First-principles data

RPBE run on adsorbed Hf monomer at a type-B step (triangular microfacet) on Ag(111) (remark: the adatom is metastable, as it's lower once it enters or rearranges the surface) finished: adsorption energy difference between the foot of the step and the terrace (step minus terrace, negative if the step is favored) = -0.832 eV
RPBE run on single Ru adatom at an A step (with a square microfacet) of Hf(0001) (remark: the slab's magnetism may be an artefact) finished: adsorption energy difference between the foot of the step and the terrace (step minus terrace, negative if the step is favored) = -0.932 eV
RPBE run on single Fe adatom at a close-packed step on the Mo(110) surface finished: adsorption energy difference between the foot of the step and the terrace (step minus terrace, negative if the step is favored) = -0.466 eV
RPBE run on a single Mg adatom at a close-packed step of Al(100) finished: adsorption energy difference between the foot of the step and the terrace (step minus terrace, negative if the step is favored) = -0.238 eV
DFT-PBEsol run on single Ni adatom at a close-packed step on the Ta(110) surface finished: adsorption energy difference between the foot of the step and the terrace (step minus terrace, negative if the step is favored) = -0.524 eV
r2SCAN+rVV10 run on single Au adatom at an A step (with a square microfacet) of Pt(111) (remark: the slab's magnetism may be an artefact) finished: adsorption energy difference between the foot of the step and the terrace (step minus terrace, negative if the step is favored) = -0.831 eV